Compound  System  Functional  Remark  Optical dielectric constant along the a axis  ε^∞_bb  High-frequency dielectric constant along c
CaZrO$_3$ perovskite  pseudomorphic (001) layer, equibiaxial strain -1%, crystal symmetry P21/m, pseudocubic axis convention a ≤ b  PBEsol on r2SCAN+rVV10 geometries  this method missed its lab check  4.71  4.62  4.72